{"compound": "Sb2As2Te3", "space_group": "R-3m", "method": "r²SCAN+rVV10", "total magnetic moment per atom [μB per atom]": 0.0}
{"compound": "Co2YGe2", "space_group": "I4/mmm", "method": "r2SCAN", "total magnetic moment per atom [μB per atom]": 0.0}
{"compound": "Fe2LiF6", "space_group": "C2", "method": "r²SCAN+U", "formation energy [eV per atom]": -2.7}
{"compound": "NaTi2O4", "space_group": "Pmmn", "method": "r²SCAN+U", "remark": "the magnetic order is undecided", "total magnetic moment per atom [μB per atom]": 0.0}